Simulation summary

A lanthanum–vacancy defect pair (La_Al–V_O) in alpha-aluminum(III) oxide (total spin moment of 0 μB in the 0 charge state and 1 μB in the -1 charge state) was studied in DFT-HSE06 (remark: such values missed their lab check), where its emission width at 0 K (hole capture at charge -1) equals 0.64 eV. Within rev-vdW-DF2, Cu(CH3C(CH2)CH3) adsorbed on Al/Cu-terminated θ-CuAl2(101) (remark: this method missed its lab check) is found to have a formation energy (against Cu(s), CH4(g) and H2(g)) of 2.65 eV. A lithium–vacancy defect pair (Li_Ga–V_O) in beta-gallium sesquioxide (space group C2/m) (charge -1, spin 1/2, on the O site with 3 Ga at a mean 1.91 Å and the Ga site with 6 O at a mean 2.00 Å, about C1 symmetry, nucleus: O with 3 Ga at 1.85 to 1.94 Å, 1.85 Å from the atom with the most spin) was studied in r2SCAN on HSE06 geometries (remark: this charge is never the stable one; in a test radical the isotropic part was over 25% off the all-electron value), where its isotropic ¹⁷O hyperfine coupling a equals -46.5 MHz and its axial ¹⁷O hyperfine coupling b (A∥ = a + 2b) equals -10.3 MHz. Within DFT-r2SCAN, a Ga atom (bonded to 4 O; 3.02 Å from the defect) at interstitial H (charge +1; as a hydroxyl; nearest metals Ga at 2.4 Å, Ga at 2.4 Å, Ga at 2.8 Å, Zn at 2.9 Å and Ga at 3.0 Å) in amorphous Ga-Zn oxide (Ga:Zn = 5:1) (remark: not checked against measurements; a learned potential made the glass; without the cell's charged background, about 0.2 eV higher per unit of positive charge; with the core hole its sign may differ) is found to have an initial-state Ga 1s binding-energy shift (relative to its element's mean in the defect-free film) of 0.18 eV and an initial-state Ga 1s binding-energy shift (relative to the same atom without the defect) of 0.15 eV. A sulfur–sulfur defect pair (S_O–S_O) in monoclinic hafnium(IV) oxide (q = -1, S = 1/2, 3-fold and 3-fold coordinated O sites with mean Hf–O distances of 2.08 and 2.08 Å, approximate C1 symmetry) was studied in PBEsol on HSE06 geometries, where its net spin on all the Hf atoms equals 0.63 electrons, its net spin on all the O atoms equals 0.35 electrons and its net spin on all the S atoms equals 0.02 electrons. A Hf atom (bonded to 6 O at 2.04 to 2.20 Å; 2.4 Å from the defect's centre; 1.3 Å into the amorphous HfO2 from the interface) at an O vacancy (charge 0; 0.7 Å into the amorphous In3GaZn2O8 from the interface) in a stack of a-HfO₂ on a-In₃GaZn₂O₈ was studied in r2SCAN ΔSCF on HSE06 geometries (remark: atoms' shifts narrowly missed their lab check; one small model of the interface; the frozen core made Hf's shifts 21% too large in test molecules), where its core-level Hf 4f binding-energy shift (relative to the same atom without the defect) equals -0.08 eV. Within optB88-vdW on rev-vdW-DF2 geometries, an ordered monolayer of the amine C4H11N (R-NH2 → RNH2*, R = butyl) on bare RuAl(110) surface (remark: this kind of calculation missed its lab check; r2SCAN+rVV10's magnetism here may be an artefact) is found to have a packing density with the lowest energy per molecule (out of 3.19, 3.99 and 5.32) of 3.19 molecules/nm². Within DFT-HSE06, a regular As-As bond near the Al₂O₃/As-terminated GaAs(001) interface (1.0 Å into the GaAs from interface 1, the upper As-terminated (001) face of GaAs against Al2O3, total charge 0, reaction: As-As + NH3 → As-NH2 + H-As) (remark: one path at one site in one model; the products have a lower arrangement; not checked against measurements) is found to have an energy of the final state relative to the neutral site alone and NH3 in the gas of 1.50 eV. Within LAK on r2SCAN geometries, an O atom (bonded to 4 Zn; 3.88 Å from the defect) at interstitial H (charge +1; as a hydroxyl; nearest metals Zn at 2.4 Å, Zn at 2.6 Å, Zn at 3.1 Å, Ga at 3.1 Å and Zn at 3.1 Å) in amorphous Ga-Zn oxide (Ga:Zn = 1:5) (remark: such values missed their lab check; a learned potential made the glass) is found to have a quadrupole coupling C_Q of ¹⁷O of 3.36 MHz. Within DFT-r2SCAN, potassium incorporated on the silicon sublattice (K_Si) in tantalum disilicide (TaSi₂) (space group P6₂22) is found to have a Bader charge of K of 0.45 e, a magnetic moment of K of 0 μB, a relaxation volume of 15.7 Å³, a shortest K-Si distance of 2.75 Å and a shortest K-Ta distance of 2.78 Å. A Zn atom (with a share of the trapped electrons; neighbours O at 1.93, 1.94 and 2.15 Å; nearest metal In at 2.64 Å; 1.76 Å from the defect) at an O vacancy with one H 3.6 Å away (charge -1; as H on metal; the missing O was bonded to 2 In, 1 Ga and 1 Zn; the metals nearest to the vacant site are Zn at 1.8 Å, In at 1.8 Å, Zn at 2.5 Å, In at 2.7 Å and In at 3.5 Å) in amorphous indium gallium zinc oxide with an atomic ratio of In:Ga:Zn = 4:1:1 was studied in HSE06 on r2SCAN geometries (remark: such values missed their lab check; a learned potential made the glass; it may ionize in a larger cell; metals trap two of the electrons, and in HSE06 such forms are almost never as stable as charge +1), where its quadrupole coupling C_Q of ⁶⁷Zn equals 24.6 MHz and its field-gradient asymmetry η equals 0.32. Within PBEsol on HSE06 geometries, a silicon–yttrium defect pair (Si_Hf–Y_Hf) in hafnon (hafnium(IV) silicate) (charge 0, spin 1/2, about Cs symmetry, nucleus: Si with 4 O at 1.59 to 1.70 Å, 1.7 Å from the atom with the most spin) (remark: a lower, rearranged state exists; the isotropic part lacks core polarization) is found to have an isotropic ²⁹Si hyperfine coupling a of 23.9 MHz and an axial ²⁹Si hyperfine coupling b (A∥ = a + 2b) of -0.68 MHz.